DFT results

formula  space group  theory  states at the Fermi level [per eV per atom]
ScFe4Al  F-43m  r²SCAN  1.08
monoclinic BaAu2BiP  #11  r2SCAN+rVV10  0.18
tetragonal LaRu2Sb2  #139  r²SCAN  0.44
rhombohedral Zr2CSb  #166  r²SCAN  0.51